Relaxed structures from a DFT study of interstitial O near the interface of Hf0.5Zr0.5O2/SiO2 on Si(001)

They can include metastable forms and reference structures, such as a clean host or a free molecule. Learned potentials proposed many of the starting structures, and made any amorphous part.

A periodic cell (H4Hf17O131Si122Zr16, charge -1, net moment 1 μB), relaxed in r2SCAN:
290
Lattice="10.8885 0 0 0 10.8885 0 1.0861 -0.355 38.0228" pbc="T T T"
O 2.883 2.746 0.184
O 8.348 8.134 0.223
Si 9.492 9.289 0.229
Si 4.059 3.877 0.275
Si 2.038 7.061 0.35
Si 1.619 1.746 0.422
Si 4.145 9.402 0.389
Si 7.545 1.82 0.548
Si 7.234 6.984 0.488
Si 9.229 3.601 0.584
Si 0.284 8.176 1.515
Si 2.874 0.068 1.596
Si 5.718 2.814 1.639
Si 8.532 0.047 1.695
Si 3.068 5.49 1.711
Si 5.674 8.221 1.731
Si 8.359 5.404 1.783
Si 0.138 2.793 1.855
Si 4.321 1.4 2.95
Si 9.836 6.821 2.97
Si 1.575 9.551 2.974
Si 7.083 9.6 3.023
Si 6.975 4.13 3.141
Si 1.608 4.184 3.056
Si 4.387 6.829 3.112
Si 9.825 1.317 3.182
Si 8.457 8.193 4.345
Si 5.683 0.057 4.362
Si 8.397 2.735 4.425
Si 2.982 2.762 4.356
Si 0.265 5.522 4.421
Si 2.96 8.217 4.369
Si 0.311 -0.027 4.473
Si 5.698 5.495 4.516
Si 9.788 4.121 5.749
Si 4.339 9.571 5.736
Si 1.662 1.397 5.765
Si 7.033 1.392 5.76
Si 4.309 4.104 5.779
Si 1.622 6.873 5.762
Si 7.115 6.864 5.779
Si 9.79 9.522 5.771
Si 3.012 0.046 7.141
Si 8.421 0.03 7.087
Si 0.273 2.759 7.105
Si 5.695 2.757 7.124
Si 2.971 5.5 7.11
Si 8.454 5.48 7.142
Si 0.265 8.19 7.146
Si 5.721 8.222 7.112
Si 9.78 1.39 8.445
Si 4.377 1.402 8.507
Si 1.625 4.142 8.46
Si 7.065 4.111 8.472
Si 4.357 6.839 8.462
Si 9.807 6.838 8.516
Si 1.635 9.556 8.478
Si 7.085 9.584 8.469
Si 11.125 0.017 9.808
Si 8.415 2.732 9.83
Si 3.017 2.815 9.814
Si 5.718 5.481 9.835
Si 3.021 8.209 9.84
Si 8.433 8.228 9.843
Si 5.754 0.044 9.86
Si 0.285 5.473 9.861
Si 1.638 1.405 11.054
Si 4.386 4.137 11.236
Si 9.764 4.108 11.158
Si 1.665 6.846 11.197
Si 7.049 6.88 11.174
Si 4.422 9.548 11.198
Si 9.773 9.579 11.238
Si 7.097 1.38 11.262
Si 3.038 0.115 12.408
Si 11.137 2.679 12.426
Si 8.424 5.53 12.497
Si 11.184 8.214 12.544
Si 5.745 2.76 12.621
Si 3.057 5.548 12.593
Si 8.4 -0.008 12.691
Si 5.752 8.194 12.653
Si 1.628 4.067 13.674
Si 1.738 9.621 13.735
Si 4.368 1.341 13.923
Si 9.856 1.355 13.913
Si 7.085 4.211 13.895
Si 9.811 6.855 13.876
Si 4.333 6.919 14.085
Si 7.081 9.508 14.156
Si 11.067 5.258 15.023
Si 2.695 2.534 15.056
Si 8.792 3.097 15.094
Si 0.61 0.184 15.191
Si 3.366 8.815 15.239
Si 5.19 10.447 15.252
Si 5.938 5.721 15.377
Si 8.32 7.85 15.439
O 1.634 1.394 15.543
O 9.964 4.149 15.539
O 7.129 6.778 15.716
H 0.98 5.893 16.09
O 7.983 2.466 16.267
O 3.096 3.316 16.399
H 5.463 -0.005 16.645
O 11.294 10.241 16.573
O 2.601 8.71 16.696
O 5.3 5.274 16.779
O 9.041 8.069 16.878
Si 1.358 9.344 17.574
O 6.219 3.048 17.745
O 10.098 5.813 17.816
O 8.038 0.731 17.897
Si 7.787 2.422 17.972
Si 2.579 3.33 17.954
O 1.048 3.89 17.987
Si 5.363 4.34 18.136
Si 9.897 7.389 18.109
O 11.335 8.139 18.131
O 9.196 3.359 18.227
O 2.653 1.832 18.534
Si 10.429 4.354 18.514
O 3.801 4.17 18.621
O 1.971 10.223 18.77
O 6.144 5.113 19.313
Si 7.769 0.566 19.495
O 9.116 7.567 19.512
Si 2.06 0.756 19.582
O 7.453 2.14 19.683
O 6.592 10.364 19.795
O 11.443 1.256 19.921
O 10.607 4.618 20.09
O 9.129 0.177 20.302
O 2.916 0.645 20.931
Si 6.364 4.9 20.907
Si 10.325 0.948 21.037
Si 9.22 7.836 21.114
O 7.818 4.352 21.337
O 5.214 3.897 21.514
O 10.377 8.825 21.476
Hf 6.243 9.56 21.512
O 6.233 6.327 21.612
O 3.455 5.832 21.697
O 7.77 8.286 21.721
Zr 9.737 4.386 21.808
O 9.968 2.315 21.897
O 1.823 7.849 21.972
O 9.382 6.495 22.057
O 4.455 8.402 22.075
O 10.932 0.184 22.334
O 2.791 3.208 22.283
Si 3.898 4.384 22.3
Si 3.265 7.303 22.343
O 7.468 -0.116 22.426
O 4.983 -0.137 22.749
Hf 3.198 1.075 22.868
Zr 0.718 9.159 23.022
O 11.275 4.772 23.168
Zr 7.477 6.553 23.205
O 2.514 10.031 23.391
Hf 6.531 0.87 23.819
O 1.513 1.795 23.765
O 4.88 2.149 23.841
Hf 10.376 1.511 23.931
O 3.776 4.671 23.943
O 6.403 4.969 23.941
O 8.818 4.844 23.976
O 8.323 2.062 24.058
O 3.359 7.259 24.052
Hf 1.809 3.807 24.218
O 5.919 7.605 24.177
Zr 4.392 9.246 24.185
O 11.473 7.799 24.584
Zr 10.353 6.018 24.731
O 8.687 7.425 24.788
O 10.543 10.646 24.809
O 6.15 10.145 25.007
Zr 7.504 3.654 25.113
Hf 5.028 5.974 25.063
O 3.658 0.394 25.193
O 10.915 3.052 25.301
O 1.322 5.476 25.508
O 6.586 1.652 25.793
Zr 4.504 2.277 25.91
O 2.629 3.021 25.987
Hf 2.084 7.315 26.01
O 5.557 4.065 26.084
O 3.63 8.77 26.076
O 6.665 6.263 26.438
O 9.719 5.982 26.645
O 3.699 6.07 26.571
O 8.543 9.744 26.604
Hf 8.25 7.564 26.762
Hf 10.452 10.439 26.815
O 1.179 9.104 26.896
Zr 6.75 10.633 26.921
O 1.378 0.782 26.967
Zr 2.959 10.479 26.952
O 7.952 3.738 27.056
O 9.86 1.463 27.156
Hf 0.839 2.721 27.174
O 4.67 0.829 27.497
O 6.439 8.757 27.661
Zr 6.435 4.894 27.996
O 1.782 6.846 28.081
O 9.893 7.911 28.088
O 10.343 3.907 28.295
O 7.263 1.058 28.392
O 2.166 3.747 28.406
Hf 8.824 2.498 28.497
O 4.826 3.566 28.524
Zr 3.252 5.472 28.527
O 7.972 6.135 28.661
Hf 9.895 5.863 28.79
O 2.708 9.647 28.937
O 5.121 6.358 28.954
Zr 11.64 8.506 29.024
O 10.544 10.32 28.958
Zr 5.549 1.821 29.32
O 0.862 1.844 29.491
O 7.221 3.429 29.535
Hf 5.719 8.28 29.478
O 5.327 10.395 29.773
O 3.665 1.441 30.034
O 10.991 6.936 30.212
Hf 2.316 2.938 30.277
O 9.211 1.869 30.413
O 2.844 5.092 30.46
O 7.326 8.179 30.49
Hf 3.501 10.288 30.596
Zr 10.835 0.467 30.678
O 9.49 4.641 30.844
O 4.337 8.405 30.997
O 0.916 9.342 30.977
O 5.802 2.455 31.384
Zr 7.875 3.22 31.507
O 1.918 0.823 31.748
O 1.014 3.661 31.743
Si 10.538 4.48 32.042
Si 7.666 8.408 32.044
O 3.463 3.355 32.17
O 7.046 4.942 32.193
Hf 11.123 7.841 32.189
O 9.131 7.865 32.33
O 9.842 0.072 32.422
O 2.347 7.199 32.374
O 7.408 9.956 32.423
Zr 2.466 5.163 32.538
Si 4.783 2.579 32.637
O 11.178 5.796 32.716
O 7.772 1.704 32.803
O 3.21 9.822 32.825
O 6.467 7.599 32.892
Si 8.367 0.231 33.043
Hf 4.03 7.936 33.032
Si 2.727 0.452 33.115
O 4.223 1.127 33.103
O 4.704 5.935 33.08
O 9.753 3.573 33.185
Si 6.349 5.945 33.207
O 5.408 3.328 33.956
O 11.203 8.688 34.009
O 1.911 0.75 34.454
O 2.389 5.194 34.53
O 7.173 5.835 34.624
O 8.22 0.04 34.677
Si 9.972 3.43 34.823
O 3.391 7.624 34.926
O 11.492 2.871 35.198
O 8.786 2.503 35.389
O 9.628 4.901 35.401
O 9.256 7.464 35.356
Si 10.757 8.133 35.432
Si 1.943 1.948 35.544
O 3.467 2.553 35.476
Si 5.093 2.808 35.469
Si 2.424 6.459 35.525
Si 8.483 6.056 35.559
Si 7.791 1.243 35.655
O 6.181 1.588 35.659
O 11.813 6.988 35.881
O 5.437 3.836 36.704
O 10.806 9.249 36.664
O 1.865 1.274 37.03
O 2.882 5.893 36.997
O 7.875 6.006 37.078
O 8.144 0.784 37.168
H 5.881 9.616 37.204
H 10.83 3.691 37.299
O 4.153 7.904 37.956

A periodic cell (H4Hf17O131Si122Zr16, charge -2), relaxed in r2SCAN:
290
Lattice="10.8885 0 0 0 10.8885 0 1.0861 -0.355 38.0228" pbc="T T T"
O 2.836 2.759 0.198
O 8.293 8.149 0.229
Si 9.46 9.283 0.249
Si 4.029 3.87 0.297
Si 1.58 1.749 0.441
Si 1.999 7.063 0.371
Si 7.192 6.987 0.5
Si 4.088 9.419 0.453
Si 7.504 1.815 0.575
Si 9.17 3.604 0.628
Si 0.231 8.163 1.552
Si 8.482 0.041 1.726
Si 2.811 0.079 1.657
Si 5.666 2.799 1.675
Si 3.02 5.488 1.736
Si 8.292 5.41 1.826
Si 5.622 8.213 1.763
Si 0.085 2.786 1.88
Si 4.255 1.412 3.015
Si 9.766 6.828 3.027
Si 1.502 9.555 3.029
Si 1.543 4.191 3.096
Si 7.019 9.604 3.067
Si 9.757 1.326 3.228
Si 6.904 4.132 3.19
Si 4.318 6.836 3.158
Si 5.611 0.058 4.421
Si 2.906 2.776 4.415
Si 2.887 8.222 4.427
Si 8.382 8.202 4.405
Si 0.23 -0.02 4.531
Si 8.322 2.74 4.487
Si 0.194 5.524 4.476
Si 5.619 5.501 4.57
Si 1.577 1.412 5.832
Si 6.946 1.401 5.837
Si 4.22 4.124 5.85
Si 9.706 4.135 5.824
Si 1.537 6.885 5.833
Si 7.028 6.877 5.847
Si 9.703 9.538 5.844
Si 4.256 9.583 5.81
Si 8.33 0.038 7.174
Si 2.92 0.063 7.214
Si 5.596 2.775 7.201
Si 11.072 2.77 7.188
Si 2.875 5.511 7.193
Si 8.36 5.497 7.22
Si 5.631 8.233 7.191
Si 11.059 8.203 7.223
Si 9.678 1.412 8.541
Si 4.261 1.435 8.598
Si 6.965 4.129 8.562
Si 1.52 4.163 8.563
Si 4.26 6.853 8.551
Si 9.701 6.862 8.61
Si 1.528 9.585 8.563
Si 6.988 9.595 8.572
Si 11.013 0.04 9.91
Si 5.66 0.091 9.935
Si 2.892 2.833 9.937
Si 8.312 2.759 9.931
Si 5.614 5.494 9.93
Si 2.909 8.228 9.912
Si 11.043 5.484 9.962
Si 8.327 8.238 9.968
Si 1.468 1.455 11.201
Si 4.307 9.601 11.243
Si 9.631 4.132 11.305
Si 1.532 6.875 11.277
Si 6.953 6.857 11.309
Si 6.991 1.419 11.381
Si 4.285 4.155 11.353
Si 9.655 9.621 11.367
Si 2.916 0.141 12.46
Si 10.953 2.712 12.618
Si 11.058 8.232 12.647
Si 8.284 5.498 12.699
Si 2.909 5.565 12.658
Si 5.64 8.26 12.674
Si 8.29 0.057 12.839
Si 5.652 2.791 12.765
Si 1.492 4.108 13.814
Si 1.596 9.69 13.803
Si 4.236 1.351 13.99
Si 9.695 6.876 14.017
Si 4.192 7.011 14.049
Si 9.636 1.446 14.213
Si 6.954 4.179 14.201
Si 6.95 9.53 14.24
Si 2.604 2.563 15.143
Si 10.945 5.297 15.19
Si 0.494 0.252 15.256
Si 3.208 8.824 15.258
Si 5.032 10.442 15.313
Si 5.742 5.874 15.357
Si 8.628 3.153 15.597
Si 8.196 7.891 15.559
O 1.537 1.439 15.669
O 9.855 4.214 15.777
O 6.99 6.827 15.815
H 0.892 5.987 16.193
O 3.078 3.353 16.463
O 11.167 10.273 16.62
H 5.3 -0.005 16.71
O 4.892 5.604 16.703
O 2.42 8.631 16.699
O 8.875 8.123 17.031
O 8.151 2.755 17.091
O 5.71 3.343 17.642
Si 1.263 9.386 17.59
Si 2.552 3.457 18.002
O 1.082 4.102 18
O 10.047 5.932 17.966
Si 5.043 4.769 18.088
Si 7.073 2.78 18.345
Si 9.78 7.502 18.262
O 11.192 8.3 18.285
O 2.68 1.987 18.633
O 3.576 4.483 18.708
O 2.038 10.312 18.651
O 6.951 1.253 18.852
Si 10.823 4.814 18.911
O 5.883 5.621 19.153
Si 2.107 0.785 19.546
O 7.274 3.695 19.623
O 9.88 3.709 19.586
O 9.015 7.629 19.698
O 0.602 1.22 19.915
O 6.741 9.874 20.02
Si 7.42 0.464 20.194
O 9.059 0.45 20.234
O 11.294 5.578 20.256
Si 6.594 4.956 20.55
O 3.007 0.561 20.854
Si 10.325 1.091 21.002
O 6.367 6.569 21.312
Si 9.351 7.944 21.27
Hf 6.08 8.595 21.347
O 5.415 4.112 21.391
O 10.494 8.996 21.396
Zr 10.025 4.534 21.486
O 7.991 4.914 21.515
O 7.04 1.12 21.616
O 3.339 5.705 21.686
O 10.112 2.457 21.914
O 4.159 8.206 21.923
O 2.992 3.103 22.144
O 7.974 8.433 22.074
Si 4.043 4.327 22.171
O 9.669 6.639 22.247
O 1.587 7.649 22.178
O 10.868 0.257 22.308
Si 3.049 7.12 22.382
O 5.447 10.197 22.584
Hf 3.241 1.011 22.765
O 11.421 4.719 23.074
Zr 7.654 6.373 23.096
Zr 0.72 9.234 23.071
O 2.6 9.962 23.258
Hf 6.624 0.763 23.524
O 4.979 1.902 23.59
O 1.65 1.778 23.654
Hf 10.468 1.564 23.891
O 3.95 4.534 23.85
O 6.512 4.884 23.889
O 5.914 7.493 23.911
O 8.44 1.848 23.992
O 8.96 4.725 24.006
Hf 1.94 3.79 24.127
O 3.365 7.136 24.062
Zr 4.489 9.109 24.084
Zr 10.473 6.004 24.59
O 8.697 7.31 24.722
O 11.502 7.855 24.665
O 10.724 10.647 24.753
O 6.274 10.061 24.905
Zr 7.612 3.539 25.017
Hf 5.11 5.895 24.988
O 3.751 0.301 25.077
O 11.078 3.028 25.252
O 1.431 5.453 25.391
O 6.632 1.598 25.566
Zr 4.604 2.186 25.733
O 2.756 2.981 25.907
O 5.653 3.983 26.019
Hf 2.164 7.275 25.987
O 3.742 8.708 26.027
O 6.699 6.285 26.37
O 3.795 5.991 26.523
O 8.691 9.687 26.491
O 9.877 5.998 26.564
Hf 8.372 7.504 26.686
Zr 6.912 10.607 26.747
Hf 10.588 10.405 26.763
O 1.516 0.755 26.928
O 1.322 9.096 26.893
Zr 3.091 10.435 26.895
O 8.045 3.705 26.958
O 9.975 1.432 27.084
Hf 0.976 2.693 27.123
O 4.741 0.877 27.392
O 6.537 8.812 27.613
Zr 6.535 4.887 27.905
O 1.873 6.803 28.049
O 10.017 7.909 28.037
O 7.325 1.092 28.234
O 10.445 3.888 28.222
Hf 8.925 2.477 28.419
O 2.279 3.724 28.355
O 4.928 3.646 28.539
Zr 3.389 5.447 28.499
O 8.104 6.108 28.548
Hf 10.037 5.856 28.699
O 5.233 6.396 28.902
O 2.839 9.636 28.912
O 10.653 10.312 28.905
Zr 0.861 8.493 28.998
Zr 5.638 1.833 29.238
Hf 5.804 8.319 29.418
O 0.937 1.844 29.454
O 7.326 3.417 29.462
O 5.427 10.453 29.738
O 3.75 1.466 29.964
Hf 2.39 2.941 30.243
O 11.079 6.925 30.175
O 9.273 1.829 30.337
O 2.899 5.091 30.424
O 7.405 8.183 30.439
Zr 10.91 0.46 30.632
Hf 3.608 10.323 30.565
O 9.579 4.607 30.813
O 0.979 9.339 30.949
O 4.452 8.448 30.976
O 5.879 2.465 31.335
Zr 7.955 3.217 31.443
O 2.006 0.83 31.699
O 1.094 3.65 31.733
Si 10.616 4.469 32.024
Si 7.74 8.401 31.998
O 3.546 3.362 32.129
O 7.117 4.926 32.165
Hf 11.192 7.839 32.163
O 2.424 7.204 32.333
O 9.202 7.85 32.279
O 9.922 0.079 32.39
O 7.495 9.948 32.392
Zr 2.546 5.163 32.512
Si 4.867 2.586 32.598
O 7.851 1.705 32.745
O 11.256 5.795 32.683
O 6.548 7.589 32.848
O 3.272 9.828 32.802
Si 8.444 0.235 33.011
O 4.772 5.939 33.038
Hf 4.099 7.945 33
Si 2.795 0.462 33.082
O 4.297 1.129 33.053
O 9.826 3.581 33.175
Si 6.418 5.938 33.171
O 5.455 3.327 33.942
O 11.229 8.685 33.993
O 1.965 0.767 34.413
O 2.459 5.207 34.506
O 8.276 0.057 34.646
O 7.217 5.829 34.602
Si 10.02 3.436 34.815
O 3.454 7.626 34.896
O 11.538 2.877 35.198
O 9.289 7.458 35.347
O 8.83 2.506 35.366
O 9.664 4.902 35.399
Si 10.789 8.131 35.424
Si 1.983 1.942 35.533
O 3.509 2.539 35.461
Si 5.132 2.805 35.459
Si 2.48 6.471 35.507
Si 7.837 1.247 35.64
O 6.226 1.588 35.627
Si 8.513 6.053 35.559
O 11.862 6.994 35.845
O 5.447 3.808 36.722
O 10.814 9.223 36.679
O 1.879 1.263 37.014
O 2.909 5.912 36.992
O 7.885 6.005 37.069
O 8.165 0.798 37.159
H 10.757 3.684 37.332
H 5.824 9.649 37.273
O 4.088 7.936 37.998

A periodic cell (H4Hf17O131Si122Zr16, charge -2), relaxed in r2SCAN:
290
Lattice="10.8885 0 0 0 10.8885 0 1.0861 -0.355 38.0228" pbc="T T T"
O 2.896 2.737 0.167
O 8.36 8.125 0.212
Si 9.5 9.285 0.244
Si 4.067 3.873 0.286
Si 1.63 1.741 0.426
Si 2.046 7.058 0.362
Si 4.155 9.393 0.402
Si 7.244 6.981 0.502
Si 7.551 1.814 0.559
Si 9.235 3.593 0.594
Si 0.293 8.171 1.523
Si 2.883 0.062 1.601
Si 5.725 2.808 1.645
Si 8.538 0.04 1.702
Si 3.075 5.484 1.717
Si 5.684 8.214 1.742
Si 8.367 5.399 1.79
Si 0.15 2.785 1.858
Si 4.331 1.392 2.96
Si 9.846 6.813 2.981
Si 1.587 9.544 2.985
Si 7.093 9.592 3.036
Si 1.618 4.175 3.067
Si 4.397 6.819 3.123
Si 9.838 1.308 3.188
Si 6.986 4.121 3.151
Si 5.693 0.049 4.371
Si 8.409 2.726 4.43
Si 2.993 2.754 4.363
Si 0.277 5.514 4.429
Si 2.972 8.208 4.376
Si 8.469 8.185 4.354
Si 0.322 -0.035 4.481
Si 5.71 5.486 4.525
Si 4.352 9.562 5.748
Si 1.675 1.387 5.775
Si 7.046 1.383 5.769
Si 4.32 4.095 5.79
Si 9.8 4.11 5.759
Si 1.635 6.863 5.772
Si 7.128 6.855 5.791
Si 9.803 9.513 5.782
Si 3.025 0.037 7.148
Si 8.435 0.021 7.093
Si 0.286 2.749 7.113
Si 5.708 2.747 7.13
Si 2.983 5.491 7.118
Si 8.468 5.47 7.149
Si 5.735 8.213 7.12
Si 0.278 8.178 7.153
Si 4.391 1.393 8.517
Si 9.795 1.379 8.457
Si 1.639 4.131 8.472
Si 7.08 4.099 8.483
Si 4.372 6.827 8.473
Si 9.822 6.824 8.527
Si 1.649 9.544 8.488
Si 7.102 9.575 8.481
Si 11.142 0.003 9.812
Si 8.431 2.722 9.836
Si 3.034 2.807 9.82
Si 5.734 5.471 9.839
Si 3.035 8.196 9.846
Si 8.45 8.216 9.848
Si 5.772 0.036 9.864
Si 0.296 5.457 9.871
Si 1.65 1.399 11.06
Si 4.406 4.127 11.247
Si 9.776 4.092 11.178
Si 1.678 6.83 11.206
Si 7.071 6.862 11.183
Si 4.438 9.541 11.204
Si 9.793 9.565 11.247
Si 7.114 1.372 11.273
Si 3.055 0.106 12.396
Si 11.149 2.659 12.43
Si 8.431 5.511 12.505
Si 11.203 8.199 12.549
Si 5.768 2.758 12.628
Si 3.073 5.535 12.597
Si 5.769 8.183 12.644
Si 8.426 -0.016 12.689
Si 1.647 4.045 13.681
Si 1.759 9.617 13.737
Si 4.385 1.332 13.915
Si 9.862 1.349 13.939
Si 7.111 4.191 13.936
Si 9.828 6.833 13.883
Si 4.354 6.911 14.087
Si 7.108 9.493 14.148
Si 11.074 5.225 15.018
Si 2.716 2.509 15.058
Si 8.801 3.067 15.116
Si 0.626 0.171 15.166
Si 3.397 8.81 15.211
Si 5.213 10.43 15.226
Si 5.947 5.726 15.358
Si 8.339 7.834 15.436
O 1.654 1.374 15.557
O 9.985 4.12 15.568
O 7.139 6.776 15.741
H 1.004 5.868 16.07
O 8.053 2.434 16.341
O 3.124 3.277 16.417
H 5.474 -0.024 16.624
O 11.306 10.232 16.563
O 2.654 8.736 16.689
O 5.287 5.296 16.769
O 9.063 8.052 16.886
Si 1.39 9.342 17.542
O 6.262 3.119 17.786
O 10.133 5.786 17.784
O 7.941 0.754 18.03
Si 7.8 2.452 18.02
Si 2.606 3.314 17.962
O 1.078 3.877 18.014
Si 5.369 4.394 18.132
Si 9.958 7.363 18.077
O 11.396 8.108 18.087
O 9.225 3.349 18.308
Si 10.463 4.352 18.514
O 2.657 1.83 18.581
O 3.818 4.17 18.632
O 1.962 10.214 18.771
O 6.117 5.222 19.31
O 9.249 7.499 19.524
Si 2.032 0.738 19.59
Si 7.68 0.655 19.629
O 7.44 2.247 19.784
O 11.4 1.226 19.913
O 6.507 10.464 19.988
O 10.629 4.663 20.093
O 9.033 0.249 20.438
Si 6.283 5.061 20.907
O 2.861 0.629 20.959
Si 10.303 0.987 21.061
Si 9.32 7.831 21.108
O 7.788 4.724 21.435
O 5.214 3.964 21.5
O 10.37 8.938 21.452
O 7.799 8.153 21.591
Hf 6.223 9.417 21.581
O 3.346 5.823 21.709
O 6.012 6.448 21.661
Zr 9.77 4.434 21.804
O 9.97 2.378 21.903
O 1.726 7.828 22.034
O 4.331 8.428 22.079
O 9.558 6.57 22.165
O 2.811 3.192 22.29
Si 3.882 4.399 22.293
O 10.92 0.244 22.366
Si 3.182 7.297 22.362
O 7.471 10.485 22.638
O 4.982 -0.161 22.768
Hf 3.195 1.07 22.874
Zr 7.505 6.509 23.111
Zr 0.669 9.201 23.053
O 11.292 4.757 23.153
O 2.474 10.037 23.41
O 1.518 1.811 23.782
O 4.909 2.128 23.844
Hf 6.542 0.796 23.856
O 3.79 4.674 23.939
O 6.416 4.985 23.941
Hf 10.375 1.539 23.953
O 8.303 2.028 24.026
O 8.838 4.802 23.958
O 3.323 7.253 24.072
O 5.905 7.632 24.12
Hf 1.823 3.811 24.23
Zr 4.351 9.237 24.19
O 11.436 7.832 24.621
Zr 10.345 6.037 24.688
O 8.627 7.391 24.747
O 10.544 -0.223 24.822
Hf 5.036 6.006 25.039
Zr 7.493 3.634 25.086
O 6.059 10.142 25.1
O 3.615 0.414 25.196
O 10.919 3.066 25.315
O 1.309 5.49 25.487
O 6.6 1.642 25.803
Zr 4.511 2.278 25.894
O 2.636 3.033 25.999
Hf 2.065 7.32 26.017
O 5.564 4.069 26.068
O 3.608 8.774 26.09
O 6.633 6.298 26.434
O 9.719 6.014 26.615
O 3.697 6.074 26.562
O 8.527 9.754 26.583
Hf 8.237 7.573 26.731
Hf 10.434 10.442 26.828
O 1.173 9.122 26.912
O 1.364 0.791 26.98
O 7.954 3.754 27.028
Zr 2.948 10.494 26.955
Zr 6.728 10.633 26.967
O 9.849 1.473 27.16
Hf 0.842 2.729 27.185
O 4.666 0.845 27.498
O 6.459 8.746 27.683
Zr 6.433 4.908 27.967
O 1.769 6.848 28.085
O 9.892 7.939 28.068
O 10.341 3.931 28.285
O 7.259 1.084 28.411
O 2.166 3.758 28.411
Hf 8.82 2.524 28.491
O 4.824 3.589 28.513
Zr 3.253 5.48 28.52
O 7.973 6.152 28.631
Hf 9.897 5.891 28.763
O 5.121 6.362 28.954
Zr 11.633 8.526 29.03
O 2.696 9.664 28.951
O 10.53 10.337 28.966
Zr 5.546 1.858 29.317
O 0.861 1.863 29.489
O 7.219 3.46 29.524
Hf 5.727 8.269 29.49
O 5.334 10.394 29.752
O 3.672 1.456 30.035
O 10.973 6.956 30.207
Hf 2.316 2.95 30.284
O 9.211 1.894 30.406
O 2.85 5.1 30.459
O 7.331 8.165 30.507
Hf 3.52 10.3 30.594
Zr 10.832 0.487 30.682
O 9.486 4.656 30.843
O 4.343 8.415 31.002
O 0.895 9.358 30.985
O 5.796 2.49 31.378
Zr 7.874 3.246 31.503
O 1.918 0.841 31.742
O 1.01 3.675 31.74
Si 10.534 4.493 32.04
Si 7.664 8.418 32.058
O 3.456 3.366 32.179
O 7.048 4.965 32.196
Hf 11.118 7.857 32.199
O 9.129 7.881 32.349
O 9.836 0.097 32.422
O 2.346 7.214 32.371
O 7.406 9.973 32.412
Zr 2.463 5.178 32.539
Si 4.784 2.598 32.64
O 11.178 5.809 32.711
O 7.761 1.721 32.787
O 3.21 9.836 32.817
O 6.465 7.619 32.912
Si 8.359 0.252 33.039
Hf 4.026 7.949 33.042
Si 2.73 0.468 33.108
O 4.231 1.136 33.086
O 4.705 5.951 33.081
O 9.753 3.585 33.182
Si 6.349 5.96 33.218
O 5.411 3.34 33.959
O 11.201 8.699 34.016
O 1.917 0.763 34.448
O 2.393 5.207 34.527
O 7.173 5.845 34.632
O 8.21 0.054 34.668
Si 9.975 3.438 34.825
O 3.385 7.635 34.927
O 11.497 2.879 35.19
O 8.79 2.507 35.38
O 9.629 4.909 35.397
O 9.255 7.472 35.355
Si 10.756 8.141 35.443
Si 1.948 1.956 35.547
O 3.469 2.564 35.466
Si 5.096 2.821 35.477
Si 2.424 6.466 35.534
Si 8.484 6.064 35.57
Si 7.793 1.251 35.662
O 6.184 1.599 35.655
O 11.809 6.988 35.873
O 5.441 3.845 36.709
O 10.812 9.251 36.673
O 1.875 1.276 37.026
O 2.884 5.899 36.999
O 7.88 6.007 37.085
O 8.153 0.788 37.166
H 5.892 9.605 37.215
H 10.825 3.675 37.302
O 4.165 7.896 37.956
